Calculated properties

[DFT (r2SCAN)] Cu₄Pd₅W [#123]: states at Fermi level with spin-orbit coupling = 0.49 per eV per atom
[DFT (r2SCAN)] WMo3Fe8 [R3m]: states at Fermi level with spin-orbit coupling = 0.99 per eV per atom
[DFT (r2SCAN)] Co₂Pd₂Pt [#71]: states at Fermi level with spin-orbit coupling = 0.71 per eV per atom
[DFT (r2SCAN)] As₂SbSc₆Se₃ [#12]: states at Fermi level with spin-orbit coupling = 0.41 per eV per atom
[DFT (r2SCAN)] Fe₂IrNi₈ [#12]: states at Fermi level with spin-orbit coupling = 0.85 per eV per atom, cohesive energy with spin-orbit coupling = 4.80 eV/atom
[DFT (r2SCAN)] Sc6AsP2Te3 [C2/m]: states at Fermi level with spin-orbit coupling = 0.46 per eV per atom
[r2SCAN+rVV10] Ba₄BiNSb [#107]: states at Fermi level with spin-orbit coupling = 0.39 per eV per atom
[DFT (r2SCAN)] Y2AuIn3 [Pmm2]: states at Fermi level with spin-orbit coupling = 0.51 per eV per atom
[DFT (r2SCAN)] Ir₆NiW₅ [#71]: states at Fermi level with spin-orbit coupling = 0.55 per eV per atom, cohesive energy with spin-orbit coupling = 6.97 eV/atom
[DFT (r2SCAN)] Ge₄Np₂Tc₃ [#14]: states at Fermi level with spin-orbit coupling = 0.64 per eV per atom
[DFT (r2SCAN)] Cu2HfGa [Fm-3m]: states at Fermi level with spin-orbit coupling = 0.27 per eV per atom
[DFT (r2SCAN)] AgAs₂LiRa [#119]: states at Fermi level with spin-orbit coupling = 0.08 per eV per atom
[DFT (r2SCAN)] Au₃Cu₄Mg₂ [#12]: states at Fermi level with spin-orbit coupling = 0.27 per eV per atom
[DFT (r2SCAN)] AuY₂Zn [#6]: states at Fermi level with spin-orbit coupling = 0.66 per eV per atom
[DFT (r2SCAN)] Co₂SnZr₂ [#127]: states at Fermi level with spin-orbit coupling = 0.30 per eV per atom
[DFT (r2SCAN)] GeNi₂Pt [#123]: states at Fermi level with spin-orbit coupling = 0.38 per eV per atom
[DFT (r2SCAN)] La6PdAu [I4/mmm]: states at Fermi level with spin-orbit coupling = 1.11 per eV per atom
[DFT (r2SCAN)] CoPt2 [Immm]: states at Fermi level with spin-orbit coupling = 0.75 per eV per atom, cohesive energy with spin-orbit coupling = 5.06 eV/atom
[DFT (r2SCAN)] Au₆HfPd₂ [#12]: states at Fermi level with spin-orbit coupling = 0.32 per eV per atom
[DFT (r2SCAN)] IrNi₃Rh₄ [#12]: states at Fermi level with spin-orbit coupling = 1.14 per eV per atom, cohesive energy with spin-orbit coupling = 5.11 eV/atom
[DFT (r2SCAN)] LaCu2SbAs [P4/nmm]: states at Fermi level with spin-orbit coupling = 0.20 per eV per atom
[DFT (r2SCAN)] C₂GeSbSc₄ [#187]: states at Fermi level with spin-orbit coupling = 0.30 per eV per atom
[DFT (r2SCAN)] AgHf₂Zn₆ [#191]: states at Fermi level with spin-orbit coupling = 0.48 per eV per atom
[r2SCAN+rVV10] SbSe₃Si₂Y₆ [#12]: states at Fermi level with spin-orbit coupling = 0.18 per eV per atom
[DFT (r2SCAN)] AsPdPt₃ [#63]: states at Fermi level with spin-orbit coupling = 0.46 per eV per atom
[DFT (r2SCAN)] Ag₃PtSr₃ [#12]: states at Fermi level with spin-orbit coupling = 0.41 per eV per atom
[r2SCAN+rVV10] AuGe₃Te₄Y₈ [#166]: states at Fermi level with spin-orbit coupling = 0.54 per eV per atom
[DFT (r2SCAN)] HfN₈Sc₄Zr₃ [#166]: states at Fermi level with spin-orbit coupling = 0.24 per eV per atom, cohesive energy with spin-orbit coupling = 6.92 eV/atom
[DFT (r2SCAN)] Ag₅Sb₃ [#65]: states at Fermi level with spin-orbit coupling = 0.33 per eV per atom
[DFT (r2SCAN)] Ge₂SbTi₈ [#12]: states at Fermi level with spin-orbit coupling = 0.77 per eV per atom
[DFT (r2SCAN)] Hf3Nb2Ge3 [P63/mcm]: states at Fermi level with spin-orbit coupling = 0.55 per eV per atom
[DFT (r2SCAN)] Ir₄Ni [#166]: states at Fermi level with spin-orbit coupling = 1.01 per eV per atom, cohesive energy with spin-orbit coupling = 6.01 eV/atom